Computed values

Within PBEsol ΔSCF on r2SCAN geometries, the Ge-vacancy pair ($\mathrm{Ge_{Zr}}$–$\mathrm{V_{O}}$) in monoclinic ZrO$_2$ (charge -2, on the O site with 3 Zr at 2.05 to 2.16 Å, atom: Zr with 6 O at 2.05 to 2.30 Å, 2.2 Å from the defect) (remark: such values missed their lab check, which had only other elements; less sure, as charge may have moved towards the hole) is found to have a Zr 3d binding energy shift with respect to the pristine bulk of -1.36 eV.

Within LAK on r2SCAN geometries, a Zn atom (bonded to 4 O; 3.75 Å from the defect) at an O vacancy (charge 0; the missing O was bonded to 1 Ga and 2 Zn; nearest metals Ga at 1.5 Å, Zn at 1.6 Å, Zn at 1.7 Å, Zn at 3.2 Å and Ga at 3.3 Å) in amorphous In-Ga-Zn oxide (In:Ga:Zn = 1:1:2) (remark: such values missed their lab check; a learned potential made the glass) is found to have a ⁶⁷Zn NMR quadrupolar coupling parameter C_Q of 26.6 MHz.

Within ωB97M-V/SMD//B3LYP-D4, the first transition state in the aqueous oxidation of the Si-Ge bond of SiH3-GeH3 (a cluster model of SiGe) by H2O2 (3 further explicit waters, etchant at 1 mol/L, multistep oxidation; at this point: Si-O forms and 2 H transfers) is found to have a Si-Ge WBO (bond to leaving group) of 0.94, a q$_{IAO}$(central Si) of 0.53 e, an IAO charge on the leaving Ge of 0.17 e and a Wiberg bond order (WBO) of the forming silicon–oxygen bond of 0.26.

The reaction BCl3(g) + H* → BCl2* + HCl(g) (exchange with a surface group; the two bonds swap partners) at a surface Ge atom on H-covered Ge(001)-2×1 (lateral cell area of 2.56 nm²) was studied in r2SCAN+rVV10 (remark: not checked against measurements), where its adsorption energy prior to reaction, negative for binding equals -0.30 eV, its reaction energy from separated reactants to separated products equals 0.51 eV, its E(adsorbed products) − E(separated reactants), before desorption equals 0.31 eV and its ΔE$_{des}$ of the gaseous product equals 0.21 eV.

Within rev-vdW-DF2 on r2SCAN+rVV10 geometries, the reaction Si-CH3 + HCl → Si-Cl + CH4 of one molecule with one Si-CH3 bond in Si$_{27}$C$_{18}$O$_{45}$H$_{54}$ model of porous organosilicate glass (SiCOH) with two methyls for every three silicon atoms (lowest-lying among such bonds considered) (remark: the same calculation in r2SCAN+rVV10 missed its lab check on reaction energies; the glass is a bond-switching model) is found to have a reaction energy ΔE (from the isolated molecule and bare glass, byproduct released as gas, negative if favorable) of -1.03 eV.

An O atom (neighbours Ga at 1.92 Å (which has 5 O), Zn at 1.97 Å (3 O), In at 2.30 Å (5 O), In at 2.37 Å (6 O); 3.67 Å from the defect) at an O vacancy (charge +2; the missing O was bonded to 1 In, 1 Ga and 1 Zn; nearest metals Zn at 2.3 Å, Zn at 2.8 Å, Ga at 3.0 Å, Ga at 3.0 Å and In at 3.2 Å) in amorphous InGaZnO4 (cooled at 3 K/ps) was studied in HSE06 ΔSCF on r2SCAN geometries (remark: not checked against measurements; a learned potential made the glass; without the cell's charged background, about 0.2 eV higher per unit of positive charge), where its O 1s chemical shift in binding energy, referenced to the average of all O sites in the defect-free film equals 0.55 eV.

Within PBEsol on HSE06 geometries, the As-B pair ($\mathrm{As_{Si}}$–$\mathrm{B_{Si}}$) in alpha-quartz SiO$_2$ in P3$_2$21 (charge +1, spin 1/2, about C1 symmetry, nucleus: B with 4 O at 1.38 to 1.51 Å, part of the defect, 1.49 Å from the atom with the most spin) (remark: HSE06, which gave the structure, may spread the hole too far) is found to have an isotropic ¹¹B hyperfine coupling constant of -13.6 MHz, a dipolar hyperfine coupling T of ¹¹B (A∥ = a$_{iso}$ + 2T) of -2.17 MHz, a C$_Q$(¹¹B) of -1.03 MHz and a Voronoi atomic spin population ρ of -0.011 electrons.

An O atom (bonded to 2 In and 2 Ga; 3.58 Å from the defect) at an O vacancy (charge 0; the missing O was bonded to 3 In and 1 Ga; nearest metals Ga at 1.7 Å, In at 2.0 Å, In at 2.5 Å, In at 2.7 Å and In at 3.2 Å) in amorphous In-Ga oxide (In:Ga = 1:1) was studied in DFT-r2SCAN (remark: such values missed their lab check; a learned potential made the glass; it may ionize in a larger cell), where its C_Q(¹⁷O) equals 1.93 MHz and its EFG asymmetry parameter η equals 0.76.

H$_2$O$_2$ on Si(100)-(2×1) with each dimer atom capped by a single H (0.85 intact molecules per nm²) was studied in r2SCAN+rVV10 (remark: at best metastable, as a reacted form is lower in r2SCAN+rVV10), where its surface preparation energy (distortion to the adsorption geometry) equals 0.01 eV, its deformation energy of the adsorbate equals 0.00 eV, its interaction energy of adsorbate and substrate frozen in their adsorbed geometries equals -0.32 eV, its non-local dispersion part of the adsorption energy equals -0.13 eV, its change in vibrational zero-point energy (ZPE) due to adsorption equals 0.03 eV and its maximum harmonic frequency of the adsorbate equals 3657 1/cm.

The reaction OH* + CF3COOH → O2CCF3* + H2O (surface group's replacement) on hydroxylated α-Al$_2$O$_3$ substrate, (0001) face, bridging OH site density 15.3 nm⁻² (lateral cell area of 1.37 nm²) was studied in rev-vdW-DF2//r2SCAN+rVV10 (remark: not checked against measurements), where its reaction energy from separated reactants to separated products equals -0.26 eV.

Within B2GP-PLYP-D3(BJ)//ωB97X-D3(BJ), the gas-phase dissociative ionization e⁻ + TeH(NEtMe) → TeH + NEtMe⁺ (rearranged) + 2 e⁻ (remark: not checked against measurements) is found to have a 0 K thermochemical limit for the reaction of 6.82 eV.

the ionization of the monoanion [NbOF$_3$(OH)(H$_2$O)]⁻ to the dianion [NbOF$_3$(OH)$_2$]²⁻ and H⁺ in aqueous media was studied in ωB97M-V/C-PCM//B3LYP-D4 with no outer waters and a literature proton hydration energy (remark: the same calculation in ωB97M-V/SMD missed its lab check), where its acidity constant pK_a at 25 °C equals 12.0.

P-4m2 Si$_3$Ge doped with 1.5×10²¹ cm⁻³ As (12.5% of the Ge sites) (atomically ordered alloy, neutral dopants on a regular lattice, r2SCAN cell of the dopant-free crystal, SOC off) was studied in TASK on r2SCAN geometries (remark: the same calculation in HSE06 missed its lab check), where its optical mass for the same number of electrons added to the frozen bands of the undoped host equals 0.453 m_0 and its bare plasma energy for the same number of electrons in the rigid bands of the undoped host equals 2.14 eV.

Within rev-vdW-DF2 on r2SCAN+rVV10 geometries, single Pb atom on freestanding 1H-WS$_2$ monolayer with two adjacent S column vacancies (four S atoms missing) (remark: not checked against measurements) is found to have a ΔE‡ for passage through the sheet, relative to the landing site of 4.49 eV.

Within rev-vdW-DF2, the reaction Ru(Me-amd)* → Ru(CH3NC(CH3)NCH2)* + H* on Ru(10-11) (Me-amd: N,N'-dimethylacetamidinate) (remark: this method puts whole depositions too far uphill) is found to have a reaction energy for separately adsorbed reactants and products of -0.33 eV.

Within PBE0-D3(BJ)//ωB97X-D3(BJ), the gas-phase dissociative ionization e⁻ + SiH2(OEt) → SiH(OEt)⁺ + H + 2 e⁻ (remark: not checked against measurements) is found to have a 0 K thermochemical limit for the reaction of 10.54 eV.

The band of the antisymmetric N-H stretch of weakly hydrogen-bonded NH2 bonded to Si (3 modes per cell) at the reacting site before the step N-H* + HfCp(NMe2)3 → N-Hf(C5H5)(NMe2)2* + HNMe2 on β-Si$_3$N$_4$(0001) covered with NH$_2$ (6.0 nm⁻²) and NH (6.0 nm⁻²) (A$_{cell}$ = 1.5 nm²) was studied in DFT-PBEsol, where its mean internuclear distance r of the bonds taking part in the stretch equals 1.023 Å.

Within harmonic transition-state theory on rev-vdW-DF2, the decomposition of surface-bound BHCl$_2$ to surface-bound BHCl and chlorine adatom on Mo(321) (remark: this method missed its lab check on barriers) is found to have a log10(k$_f$/s⁻¹) at 200 °C of 12.3, a log10(k$_f$/s⁻¹) at 300 °C of 12.4, a log10(k$_f$/s⁻¹) at 400 °C of 12.5, a base-10 logarithm of the per-site reverse rate constant in s⁻¹ at 300 °C and unit coverages of 0.1 and a log10 of the reactive uptake coefficient per gas-surface collision at T = 300 °C of 0.0.

the gas-phase dissociative electron attachment e⁻ + Ru(EtCp)Me → RuMe⁻ + EtCp was studied in ωB97M-V//ωB97X-D3(BJ) (remark: not checked against measurements; spin-contaminated), where its 0 K thermochemical limit for the reaction equals 3.20 eV.

the gas-phase formation of GaHF$_2$ and SiH$_3$SiH$_2$F from GaF$_3$ and Si$_2$H$_6$ via ligand exchange was studied in transition-state theory with Eckart tunneling on PBE0-D3(BJ)//ωB97X-D3(BJ) (remark: not checked against measurements; overstated, as the saddle lies below the reactants), where its log₁₀ of the rate coefficient in cm³ molecule⁻¹ s⁻¹ at 100 °C in the high-pressure limit equals -14.5, its log₁₀ of the rate coefficient in cm³ molecule⁻¹ s⁻¹ at 200 °C in the high-pressure limit equals -14.4, its log₁₀ of the rate coefficient in cm³ molecule⁻¹ s⁻¹ at 300 °C in the high-pressure limit equals -14.3 and its log₁₀ of the rate coefficient in cm³ molecule⁻¹ s⁻¹ at 400 °C in the high-pressure limit equals -14.2.

Within rev-vdW-DF2, an atomic oxygen overlayer on the silicon-terminated (210) face of TiSi (unit cell with b < c < a) (lateral cell area: 0.97 nm²) is found to have a work function at an adsorbate density of 1.0 nm⁻² of 4.65 eV, a mean Bader partial charge summed over each adsorbate, at 1.0 adsorbates per square nanometer of -1.43 e, a work function at an adsorbate density of 4.1 nm⁻² of 4.74 eV, a mean Bader partial charge summed over each adsorbate, at 4.1 adsorbates per square nanometer of -1.42 e, a work function at an adsorbate density of 6.2 nm⁻² of 5.01 eV and a mean Bader partial charge summed over each adsorbate, at 6.2 adsorbates per square nanometer of -1.41 e.

Within B2GP-PLYP-D3(BJ)//ωB97X-D3(BJ), the electron-impact fragmentation of TaHF$_2$ gas into the cation TaHF⁺ and the atomic anion F⁻ (remark: not checked against measurements; a ground state's spin is unsure) is found to have a 0 K thermochemical limit for the reaction of 11.11 eV.

Pd$_5$InP in P4/mmm (geometry optimized at the r²SCAN level) was studied in DFT-HSE06, where its Sharvin conductance per unit area through the (001) plane equals 0.285 ×10¹⁵ S/m², its Sharvin conductance per unit area through the (100) plane equals 0.211 ×10¹⁵ S/m², its Sharvin conductance per unit area through the (110) plane equals 0.222 ×10¹⁵ S/m², its Sharvin conductance per unit area through the (101) plane equals 0.230 ×10¹⁵ S/m² and its Sharvin conductance per unit area through the (111) plane equals 0.226 ×10¹⁵ S/m².

RhBi$_3$ in Pnma (geometry optimized at the r²SCAN level, axis convention b < a < c) was studied in HSE06 + Boltzmann transport with a constant mean free path (remark: not checked against measurements; without dispersion, so weakly bound layers or chains may lie too far apart), where its orbital MR (B ⊥ I, Bλ = 100 T nm, three-axis average) equals 2.2 %, its orbital MR (B ⊥ I, Bλ = 1000 T nm, three-axis average) equals 57 %, its longitudinal orbital MR ratio [ρ(B) − ρ(0)]/ρ(0) at Bℓ = 100 T nm, three-axis mean equals 0.93 % and its longitudinal orbital MR ratio [ρ(B) − ρ(0)]/ρ(0) at Bℓ = 1000 T nm, three-axis mean equals 21 %.